| Compound | Space group | System | Method | Remark | Result |
|---|---|---|---|---|---|
| Ta2NbAl2 | P4/mbm | - | r²SCAN+SOC | doubtful: it includes the strain energy of another functional's geometry | ΔEf -0.27 eV atom⁻¹ |
| BaAu2SnSeS3 | No. 1 | - | hybrid DFT (HSE06) | - | ΔEf -0.84 eV atom⁻¹ |
| Tl2SnTe5 | No. 69 | point defect Sb_Te (4-fold site), on 1 of 20 sublattice sites | DFT (r2SCAN) | - | unit cell dimension a 12.03 Å; lattice constant b 12.10 Å; c 15.27 Å; avg. dopant–NN distance (4 neighbors) 3.018 Å; volume change per atom 0.038 % |
| CsClF6 | No. 148 | point defect Li_i⁰, periodic cell with 24 atoms | mTASK | - | total spin moment ms of the cell 1 Bohr magnetons; largest atomic spin magnetic moment 0.463 Bohr magnetons |
| Rb2MnI6 | No. 225 | point defect V_I⁰, periodic cell with 36 atoms | DFT (r2SCAN) | - | mean outward displacement of first-shell atoms from the defect site 0.172 Å; greatest distance moved by any host atom 0.282 Å |
| Sn2Si9C | No. 156 | point defect Si_i⁰, 36-atom cell, μi = μi(pure element) | hybrid DFT (HSE06) | doubtful: it includes the strain energy of another functional's geometry | defect formation enthalpy ΔHf 2.33 eV |
| BaInP(100) slab | No. 62 | film thickness 3.8 Å | SG4 | doubtful: it includes the strain energy of another functional's geometry | surface energy σ 0.57 J m-2 |
| ZrTiSe3Te | P3m1 | neutral Te-on-Ti antisite, 54-atom cell, from the pure elements | HSE06+D3(BJ) | doubtful: it includes the strain energy of another functional's geometry | defect formation enthalpy ΔHf 3.38 eV |